DFT results

| compound | space group | method | result |
|---|---|---|---|
| GaAg3Mg | P21/c, #14 | DFT (r2SCAN) | PDOS(EF) of silver 4d orbitals per eV per atom of Ag 0.043; PDOS(EF) of gallium 4s orbitals per eV per atom of Ga 0.089; PDOS(EF) of gallium 4p orbitals per eV per atom of Ga 0.47 |
| Sr2Pt4Al5 | Fmmm | DFT (r2SCAN) | PDOS(EF) of strontium 4d orbitals per eV per atom of Sr 0.32; PDOS(EF) of platinum 5d orbitals per eV per atom of Pt 0.18; PDOS(EF) of aluminum 3p orbitals per eV per atom of Al 0.35 |